Computed values

| crystal | system | functional | remark | result |
|---|---|---|---|---|
| N on C's site with added H near the interface of nitrided SiO2 on the polar faces of 4H-SiC | 6.4 Å into the 4H-SiC from interface 1 (4H-SiC Si face (0001), SiO2 nitrided) | HSE | one site in one model; the passivant doesn't stay bonded at the defect | total spin magnetisation in charge state +1 1 μ_B; maximum Hirshfeld spin moment on a single atom (H), charge state +1 0.26 μ_B |
| an As vacancy near the interface of pseudomorphic Al0.25Ga0.75As on GaAs(001) | 6.4 Å into the GaAs from interface 1, at a site bonded to 4 Ga | HSE | one site in one model | total spin magnetisation in charge state +1 0.00 μ_B; R_min(Ga-Ga) across the vacancy (charge +1) 2.96 Å |
| an extra Rh atom in amorphous SiOₓ with x = 1.5 | charge +3, mean over cells' lowest sites | r²SCAN | the glass is a bond-switching model | total magnetic moment 0.0 μ_B |
| interstitial metal impurity, Mo, in hydrogenated amorphous Si with 10 at.% H | net charge 0, mean of the cells | r²SCAN | a learned potential made the glass; an electronic state is unsure | net magnetic moment (spin) before the hop 0.0 μ_B; distance from Mo to its nearest atom at the start of migration 1.94 Å; lattice strain energy of the amorphous network before the migration jump 3.18 eV |
| an N dangling bond (backed by two Si) with added H near the interface of Si3N4 on Si(001) | 0.6 Å into the Si from interface 1 | HSE | one site in one model | total spin magnetisation in charge state 0 0.00 μ_B |
| an O vacancy with added H near the interface of Al2O3 on Ga-terminated GaAs(001) | 0.1 Å into the amorphous Al2O3 from interface 1, the upper cation-terminated (001) face of GaAs against Al2O3 | HSE | one site in one model | total spin magnetisation in charge state +1 0.00 μ_B; distance from the H atom to its nearest bonded neighbor, Al, in the +1 charge state 1.689 Å; Q(H) from IAO analysis, charge state +1 -0.20 e |
| substitutional Au on the Si site with added H near the SiO2/Si(001) interface | 3.6 Å deep in Si, measured from interface 1 | HSE | one site in one model | total spin magnetisation in charge state -2 0.00 μ_B |
| Ge dangling bond backed by Ge_2O, with added SH, in the interface region of HfO2 on a Ge(001) substrate | 0.3 Å deep in Ge, interface 2, bottom Ge(001)/HfO2 interface | HSE | one site in one model; the passivant also bonds to other atoms | total spin magnetisation in charge state +2 0.00 μ_B |
| Ga_Si near the Si3N4/Al0.25Ga0.75N heterointerface on the polar faces | interface 1, a-Si3N4 on the metal face of Al0.25Ga0.75N(0001), 1.7 Å into the Si3N4, site coordinated by 4 N | HSE | one site in one model | total spin magnetisation in charge state +1 0.00 μ_B; distance from the Ga atom to its nearest bonded neighbor, N, in the +1 charge state 1.812 Å; Q(Ga) from IAO analysis, charge state +1 0.93 e |
| V_O–H complex near the a-La2O3/a-SiO2 interface | 1.8 Å deep in a-La2O3, measured from interface 1 | HSE | one site in one model | total spin magnetisation in charge state +1 0.00 μ_B; distance from the H atom to its nearest bonded neighbor, La, in the +1 charge state 2.461 Å; Q(H) from IAO analysis, charge state +1 -0.34 e |
| an O vacancy near the interface of HfO2 on GaN(0001) | 3.3 Å into the amorphous HfO2 from interface 1, the Ga face, (0001), of GaN against HfO2, at a site bonded to 4 Hf | HSE | one site in one model | total spin magnetisation in charge state -2 0.00 μ_B; R_min(Hf-Hf) across the vacancy (charge -2) 3.07 Å |
| Ga vacancy near the interface between Al2O3 and As-terminated In0.5Ga0.5As(001) | depth 8.4 Å in In0.5Ga0.5As from interface 2, the lower (001) In0.5Ga0.5As face, As-terminated, in contact with Al2O3, bonded to 4 As | HSE | one site in one model | total spin magnetisation in charge state -2 1 μ_B; R_min(As-As) across the vacancy (charge -2) 3.53 Å; maximum Hirshfeld spin moment on a single atom (As), charge state -2 0.32 μ_B |
| Hf on In's site near the interface of amorphous HfO2 on amorphous In3GaZn2O8 | 1.5 Å into the amorphous In3GaZn2O8 from interface 1, at a site bonded to 5 O | HSE | one site in one model | total spin magnetisation in charge state +1 0.00 μ_B; distance from the Hf atom to its nearest bonded neighbor, O, in the +1 charge state 2.005 Å; Q(Hf) from IAO analysis, charge state +1 1.56 e |
| interstitial H near Si3N4-covered polar faces of GaN | GaN side of interface 2, 4.9 Å in, N face (000-1) against Si3N4, bonds to 1 N when q = +1, to 3 Ga when q = -1 | HSE | one site in one model | total spin magnetisation in charge state 0 1 μ_B; Q(H) from IAO analysis, charge state 0 0.05 e; maximum Hirshfeld spin moment on a single atom (H), charge state 0 0.36 μ_B |
| N replacing O near the interface of an amorphous HfO2 layer on amorphous InGaZn4O7 | site in the amorphous InGaZn4O7 film, 6.5 Å off interface 2, bonds to 1 gallium, 1 indium and 2 zinc | HSE | one site in one model | total spin magnetisation in charge state +2 1 μ_B; distance from the N atom to its nearest bonded neighbor, O, in the +2 charge state 1.312 Å; Q(N) from IAO analysis, charge state +2 -0.31 e; maximum Hirshfeld spin moment on a single atom (N), charge state +2 0.59 μ_B |
| O vacancy near the interface of orthorhombic HfO2(100) on amorphous SiO2 | orthorhombic HfO2, 5.8 Å from interface 1, Hf CN = 3 | HSE | one site in one model | total spin magnetisation in charge state 0 0.00 μ_B; R_min(Hf-Hf) across the vacancy (charge 0) 3.40 Å |
| interstitial carbon near the 4H-SiC(0001)/Al2O3 interface | 1.0 Å into the amorphous Al2O3 from interface 1, the Si face, (0001), of 4H-SiC against Al2O3, bonded to 1 O + 1 Si at charge +2, bonded to 1 Al + 1 H + 1 O + 1 Si at charge -2 | HSE | one site in one model | total spin magnetisation in charge state 0 0.00 μ_B; distance from the C atom to its nearest bonded neighbor, O, in the 0 charge state 1.250 Å; Q(C) from IAO analysis, charge state 0 -0.12 e |
| one Cl atom on free-standing graphene with a divacancy whose 4 rim atoms are replaced by N | where it lands | rev-vdW-DF2 on r2SCAN+rVV10 geometries | - | total spin magnetic moment 1 μ_B |